First-principles data

orthorhombic AgGe$_2$TeSe$_2$ [Cmc2$_1$, orthorhombic] by r2SCAN+rVV10 → principal EFG component V$_{zz}$ at the Ag site 5.59 ×10²¹ V/m², Ag quadrupolar asymmetry parameter η$_Q$ 0.00, principal EFG component V$_{zz}$ at the Ge site -2.80 ×10²¹ V/m², Ge quadrupolar asymmetry parameter η$_Q$ 0.45, Ge NQCC (absolute value) 13.3 MHz, highest NQR transition frequency for Ge 2.17 MHz
tetragonal MgTaPt$_2$ [P4/mmm, tetragonal] by DFT (r2SCAN) → theoretical band gap in the presence of spin-orbit coupling 0.00 eV
orthorhombic TlCo$_2$PaO$_6$ [Cmcm, orthorhombic] by r2SCAN+U → minimum Co–O interatomic distance 1.77 angstrom, minimum Pa–O interatomic distance 2.14 angstrom, minimum Tl–O interatomic distance 2.83 angstrom
tetragonal MgCo$_4$Si$_6$ [I-42m, tetragonal] by DFT (r2SCAN) → absorption cross section per unit volume of a small sphere in water from 400 to 700 nm 8.2 μm²/μm³, absorption cross section per unit volume of a small sphere in water from 700 to 1350 nm 6.0 μm²/μm³
triclinic MnO(SO$_4$) [P-1, triclinic] by r2SCAN+U shifted to the HSE06 gap → 589 nm refractive index for polarization 25° off the c-axis 2.02, index of refraction at 30° to the b-axis for a wavelength of 589 nm 2.17, refractive index n at 56° from [100] (λ = 589 nm) 2.24
monoclinic BaS$_4$O$_{13}$ [C2/c, monoclinic] by DFT (r2SCAN) → C$_{11}$ 34.1 GPa, C$_{12}$ 10.8 GPa, C$_{13}$ 21.8 GPa, C$_{22}$ 30.3 GPa, C$_{23}$ 21.0 GPa, C$_{33}$ 42.4 GPa
orthorhombic Bi$_2$CuTiS$_5$ [Cmc2$_1$, orthorhombic] by r2SCAN+rVV10 → density of states at the Fermi energy including spin-orbit interaction 0.35 per eV per atom
Ti2CuZn [P4/mmm] by DFT (r2SCAN) → volume per atom 15 A^3/atom
Ni5GaTe2 [I4/mmm] by r2SCAN+rVV10 → maximum ρλ over the transport axes 108 ×10⁻¹⁶ Ω m²
orthorhombic Li$_2$Tl$_3$Br$_5$ [Immm, orthorhombic] by hybrid DFT (HSE06) → theoretical bandgap energy 3.3 eV
monoclinic KTlZn$_2$Cl$_8$ [C2/m, monoclinic] by r2SCAN+rVV10 → mean K Bader volume 22.4 Å³, mean Tl Bader volume 17.7 Å³, mean Zn Bader volume 12.7 Å³, mean Cl Bader volume 30.8 Å³
tetragonal YZrBi [P4/nmm, tetragonal] by r2SCAN+rVV10 → bulk modulus K 80 GPa